solid Cr(C8H12BN)(CO)3 (C8H12BN has SMILES C1=CB2CCCCN2C=C1) (molecular crystal, space group P21/c, 4 formula units per primitive cell) was studied in rev-vdW-DF2, where its average Cr–C bond length equals 2.047 Å, its average Cr–B bond length equals 2.368 Å, its average Cr–N bond length equals 2.219 Å, its shortest non-bonded C...H distance between molecules equals 2.69 Å, its shortest non-bonded B...H distance between molecules equals 2.85 Å and its shortest non-bonded O...H distance between molecules equals 2.48 Å.